Calculated properties

| Compound | Space group | Case | expt. | Method | Remark | Result |
|---|---|---|---|---|---|---|
| Sr3P2 | Pnma | - | Sr3P2 (phase not stated): density = 2.68 g/cm³ | r2SCAN | - | mass density 3.58 g/cm³; atomization energy per atom 3.70 eV atom⁻¹ |
| L10 NiPt | - | - | Pt0.5Ni0.5 (alloy, Fm-3m): formation enthalpy = -9.264 kJ/mol, or -0.09601 eV/atom (298 K, solid solution, from solid Pt and Ni) | r2SCAN | - | ΔH_f -0.06 eV atom⁻¹ |
| CsPt2Ge2 | Fmmm | - | - | r2SCAN | - | mass density 8.42 g/cm³; energy above the lowest-energy combination of other phases -42 meV/atom; atomization energy per atom 4.46 eV atom⁻¹; DOS at E_F 0.24 per eV per atom |
| ZrOTe | P4/nmm | - | - | r2SCAN+rVV10 | - | bulk modulus 56 GPa |
| CrHf3N5 | P2_1/m | - | - | r2SCAN | - | highest magnetic moment on any atom 2.35 μ_B; magnetic polarization J 0.00 T; lowest energy among non-FM spin configurations, referenced to FM -46 meV per magnetic atom |
| LaCuO3 | R-3c | - | - | r2SCAN | - | highest magnetic moment on any atom 0.71 μ_B; magnetic polarization J 0.00 T; lowest energy among non-FM spin configurations, referenced to FM -90 meV per magnetic atom |
| Cr2MnGe | P4/mmm | - | - | r2SCAN | - | mean atomic volume 14.5 Å3/atom |
| Li5Fe4Co2As6 | P2 | double counting: fixed, kelvin: 600 | - | PBEsol+DMFT at 600 K with a fixed double counting, paramagnetic | - | DMFT bandgap E_g in the PM phase 0.0 eV; DMFT mass enhancement 1/Z 2.60; DMFT-calculated electronic heat capacity coefficient per f.u. 62.3 mJ/(mol K²); largest dynamically screened local magnetic moment along a single axis in the paramagnetic phase (DMFT) 1.30 μ_B; maximum DMFT instantaneous local moment √⟨m_z²⟩ 2.14 μ_B |
| HfNbNi2 | R3m | - | - | r2SCAN | - | mass density 11.03 g/cm³; energy above the lowest-energy combination of other phases 73 meV/atom; atomization energy per atom 5.83 eV atom⁻¹; DOS at E_F 0.86 per eV per atom |
| YbFeSiO5 | P-1 | - | - | r2SCAN | - | ΔH_f -2.75 eV atom⁻¹ |
| NiAs-type MnO | P63/mmc | - | - | r2SCAN+U | - | calculated smallest direct gap 2.70 eV |
| SrV4Si2 | Cmmm | - | - | r2SCAN | the magnetic order is undecided | highest magnetic moment on any atom 0.79 μ_B; magnetic polarization J 0.00 T; absolute value of the spin polarization at E_F 0.00 %; lowest energy among non-FM spin configurations, referenced to FM -3.2 meV per magnetic atom |
| FeO | I4/mmm | - | FeO (wüstite, Fm-3m): formation enthalpy = -272 kJ/mol (298.15 K, actual composition about Fe0.95O) | r2SCAN+U | - | ΔH_f -1.42 eV atom⁻¹ |
| hexagonal YFeO3 | P6_3cm | - | - | r2SCAN | - | total magnetic moment per atom 0.00 μB/atom |
| Hf3MoN6 | Pna2_1 | - | - | r2SCAN | - | mass density 9.15 g/cm³; energy above the lowest-energy combination of other phases 112 meV/atom; atomization energy per atom 6.68 eV atom⁻¹ |
| Zr2CuSi | P21/m | - | - | r2SCAN | - | mean atomic volume 17.8 Å3/atom |
| ScMg2Si2 | Pmc2_1 | - | - | r2SCAN | - | mass density 2.64 g/cm³; energy above the lowest-energy combination of other phases 108 meV/atom; atomization energy per atom 3.72 eV atom⁻¹; DOS at E_F 0.43 per eV per atom |
| ZrTaN3 | Ibca | - | - | QSGW with the vertex | - | quasiparticle band gap from QSGW including vertex corrections 2.38 eV; vertex-corrected QSGW direct band gap 2.38 eV |
| cubic ZrOS | - | - | density = 4.87 g/cm³ (cubic) | r2SCAN+rVV10 | - | mass density 4.98 g/cm³; energy above the lowest-energy combination of other phases -46 meV/atom; atomization energy per atom 6.81 eV atom⁻¹ |
| Co4Pd5 | I4/mmm | - | - | r2SCAN | - | bulk modulus 181 GPa |
| Sr4BiSbTe | I2_12_12_1 | light: sun, lifetime: 1, gap: HSE06, bands: semilocal | - | AMSET (on r2SCAN's bands) | - | electron mobility μ_n in the solar cell 6.4 cm2/V·s; hole mobility in the cell 53.3 cm2/V·s |
| Cr3OsO6F2 | P2_12_12 | - | - | r2SCAN+rVV10 | - | total magnetic moment per atom 0.50 μB/atom |
| Li3MgNi3RuO8 | P2 | - | - | r2SCAN+U | - | highest magnetic moment on any atom 1.67 μ_B; magnetic polarization J 0.00 T; lowest energy among non-FM spin configurations, referenced to FM -48 meV per magnetic atom |
| FeRu6Sn14 | Im-3m | double counting: fixed, bands: r2scan, kelvin: 600 | - | r2SCAN+DMFT at 600 K with a fixed double counting | - | spectral weight on magnetic ions normalised to the total at the poorer edge of the DMFT energy gap, assigned 0 if there is no gap or a broad band sets it 0.00 % |
| alpha-cristobalite AlPO4 | - | - | - | diffusion Monte Carlo on cohesion (with LDA's fixed nodes) | - | E_coh (DMC) 5.92 eV atom⁻¹ |
| MnCo2Ir | P4mm | - | - | r2SCAN | - | mass density 12.20 g/cm³; energy above the lowest-energy combination of other phases 81 meV/atom; atomization energy per atom 5.11 eV atom⁻¹; DOS at E_F 0.68 per eV per atom |
| W4NiH5 | R-3m | - | - | a learned potential, on a structure that the potential relaxed and DFT didn't | - | volume after relaxation with a machine-learning interatomic potential instead of DFT 8.30 Å3/atom; energy of formation ΔE_f from a machine-learned interatomic potential at the geometry optimized with that potential rather than DFT 0.181 eV atom⁻¹; MLIP energy above competing phases (MLIP-relaxed structure, no DFT relaxation) 197 meV/atom |
| CdFe4V2O12 | P6_3/mmc | - | - | r2SCAN+U | - | calculated smallest direct gap 2.16 eV |
| Cu3FeRh4O9 | P-6m2 | - | - | r2SCAN+U | - | calculated electronic band gap 1.08 eV |
| Lu3Cu2FeO7 | P3m1 | - | - | r2SCAN+U | - | mass density 7.69 g/cm³; energy above the lowest-energy combination of other phases 36 meV/atom |
| Cs2LiMgInSn3 | C2/m | - | - | r2SCAN | - | ΔH_f -0.30 eV atom⁻¹ |
| GeSeS | C2/m | - | - | r2SCAN+rVV10 | - | total magnetic moment per atom 0.00 μB/atom |